Simulation summary

We ran optB88-vdW//r2SCAN+rVV10 on the reaction Ru(EtCp)* + H2 → RuH(EtCp)* + H* (with that H on an atom that held the fragment) on amorphous Al$_2$O$_3$ carrying chemisorbed O-Ru(EtCp)* (from Ru(EtCp)(NC4H4) + O-H*, pyrrole eliminated), 7.2 OH per nm² (surface cell area 1.11 nm²) (remark: not checked against measurements; one patch of a glass that a learned potential made; the precursor's own reaction is doubtful; the reference surface relaxed to a lower form; the slab has a lower form) and found that its transition-state energy relative to the adsorbed state is 1.01 eV, its TS energy relative to separated reactants is 0.84 eV and its E(adsorbed products) − E(separated reactants) is 0.78 eV.